Calculated properties

RuNi3Ge2 in Pmc2_1 by DFT-PBEsol -> volume 12.1 Å3/atom
TiAuCuIn in F-43m, (110) surface, 9.0 Å film by hybrid DFT (HSE06) (remark: doubtful: it includes the strain energy of another functional's geometry) -> surface energy per unit area 1.27 J/m^2
(100) CsRbBr2F2 surface in I4mm, film 6.2 angstroms in thickness by r²SCAN+D3(BJ) -> computed direct gap Eg,dir 1.025 eV
(010) beta-SrHN surface, film 9.7 angstroms in thickness by vdW-DF-cx -> computed direct gap Eg,dir 0.952 eV
CdZn2Te3 in Imm2 by r²SCAN+D4 -> hole effective mass mh* harmonically averaged over directions 0.254 m₀
BaIr4Si4 in I4/m by DFT (r2SCAN) -> cell parameter a 8.821 angstrom, unit-cell parameter c 4.079 angstrom
Pd6HfGe4 in P-6m2 by AM05 -> N(E) within ~0.4 eV of EF 0.362 states/eV per atom
(110) InGeI3 surface in Cmcm, film 12.4 angstroms in thickness by hybrid DFT (HSE06) (remark: doubtful: the cells may differ in a second way, such as a distortion that only some of them made, so their differences needn't come from the stated change) -> surface energy per unit area 0.09 J/m^2
tin sesquiselenide (Sn2Se3) in Pnma, (010) face, film 8.0 angstroms in thickness by HSE03 (remark: doubtful: the cells may differ in a second way, such as a distortion that only some of them made, so their differences needn't come from the stated change) -> electron affinity 3.74 eV
(110) Li2CaBr4 surface in C2/m, film 8.1 angstroms in thickness by r²SCAN+D3(BJ) -> computed direct gap Eg,dir 5.172 eV
(10-10) Sc4Rh2NiGa surface in R-3m, film 3.9 angstroms in thickness by DFT-PBEsol -> work function 3.23 eV
M'-YTaO4 in P2/c, Cd substituting for Y, 1 in 4 by DFT (r2SCAN) -> cell parameter a 5.098 angstrom, b 5.569 angstrom, unit-cell parameter c 5.289 angstrom, ⟨d⟩ from the doped site to its 8 NNs 2.443 angstrom, ΔV_atom/V_atom 1.468 %